DFT results

β-Si3N4(10-10) with 4.5 NH2 and 4.5 NH per nm², etch step (*N)3Si(NH2) + HF(g) + NH3(g) → (*N)2SiF(NH2) + *NH + NH3(g) (HF breaking the Si-N back bond, with NH3 as the proton's relay), 1.32 nm² cell by r2SCAN+rVV10 (remark: not checked against measurements) → total adsorption energy of the two co-adsorbed reactants (negative for exothermic adsorption) -1.47 eV, ΔE_rxn with reactants and products at infinite separation -0.60 eV, energy of the separated products relative to the separated reactants for the best site found -0.85 eV
amorphous SiO2 with 4.1 OH per nm², etch step (*O)2Si(OH)2 + HF(g) + NH3(g) → (*O)SiF(OH)2 + *OH + NH3(g) (HF breaking the Si-O back bond, with NH3 as the proton's relay), at a site where one Si atom starts bonded to O at 1.60, O at 1.63, O at 1.64, O at 1.64 Å, 1.45 nm² cell by rev-vdW-DF2//r2SCAN+rVV10 (remark: not checked against measurements; a proton is already shared or passed in the adsorbed state; one patch of a glass that a learned potential made; one site of one small amorphous model; the surface is metastable, as it has a lower form) → total adsorption energy of both molecules before reaction, negative if bound -1.81 eV